| Formula | Space group | Method | Density [g/cm³] | Energy above competing phases [meV/atom] | Cohesive energy [eV/atom] | States at Fermi level [per eV per atom] |
|---|---|---|---|---|---|---|
| tetragonal CsGe2Mn6 | P4/mmm | r²SCAN | 5.05 | 81 | 3.15 | 0.45 |